Computed values

Formula  Space group  System  Method  Remark  Result
Ta5C2N3  P-6m2  neutral nitrogen-site vacancy (V_N) (site 2 of 2), 40-atom supercell, referenced to the pure elements  DFT (r2SCAN)  -  formation energy 4.7 eV
MnPdO4  C2/m  -  mTASK  not the ground state  largest spin moment on one atom 3.289 μB
CaPb2Te3  -  (010) film, about 10 Å thick, with Zn for the outermost Ca  hybrid DFT (HSE06)  -  theoretical band gap 0.5 eV
YAlN2  Pna2_1  (010)-oriented surface, 10.5 Å thick layer  HISS+SOC  -  ionization energy 4.9 eV
TiVS3  P2_1/m  phosphorus substitutional on sulfur (P_S) (4-fold site), 1 out of 18  DFT (LDA)  doubtful: it includes the strain energy of another functional's geometry  substitution energy 1.6 eV
La2GaTe  R-3m  -  MACE-MPA-0 (machine-learned potential)  -  lowest optical phonon at the zone centre (negative if imaginary) 75.39 cm⁻¹
Ti2SiAsTe2  P-4m2  isolated sheet, number of layers: 1  r2SCAN-L  -  work function 4.7 eV
MgPt3O8  R-3m  isolated sheet, 2-layer slab  r2SCAN+rVV10  -  theoretical band gap 0.0 eV